SiOCH, modeled as methylated amorphous SiO$_{2}$ with 2.8 Si-CH$_{3}$ and 1.4 OH per nm², tricarbonyl(trimethylenemethane)ruthenium adsorbed on a full inhibitor layer of (dimethylamino)dimethyl(3,3,3-trifluoropropyl)silane (bound by SiMe2(C2H4CF3)(NMe2) + H* → SiC5H10F3* + C2H7N; 0.7 per nm²), lateral cell area 1.45 nm², under 10 Pa of gas / transition-state theory on rev-vdW-DF2//r2SCAN+rVV10 (remark: not checked against measurements; one patch of a glass that a learned potential made; the slab may have a lower form; with estimated vibrations) / common logarithm of the fraction of sites occupied by the intact molecule at equilibrium at 250 °C, disregarding reactions: -9.4